First-principles data

Crystal & Symmetry & Functional & Remark & Result \\
\hline
NbAsS & Immm & r²SCAN & the magnetic order is undecided & largest atomic moment 0.30 μB; magnetisation 0.08 T; size of the spin polarisation at Fermi level 36 %; lead of parallel spins over the best other order 3 meV per magnetic atom \\
calcium yttrium ruthenium silicide (CaYRu4Si4) & P4/mmm & linear response in r²SCAN & - & electron-phonon coupling λ in r2SCAN 0.32 \\
niobium oxydichloride & Fddd & r²SCAN+rVV10 & - & density 3.42 g/cm³; energy above competing phases 16 meV/atom; cohesive energy 5.17 eV/atom \\
Rh3InPb2 intermetallic & P-6m2 & GGA-PBEsol & - & volume 20 Å³ per atom \\
NbO2(OCN) & Pc & rev-vdW-DF2 & - & formation energy -1.6 eV per atom \\
Sr6PdPt intermetallic & P312 & GGA-PBE & - & volume 44 Å³ per atom \\
cesium palladium carbide (Cs2PdC2) & P-3m1 & r²SCAN & - & formation energy -0.1 eV per atom \\
cesium copper selenide (Cs2Cu3Se3) & Cm & r²SCAN+rVV10 & - & volume 26 Å³ per atom \\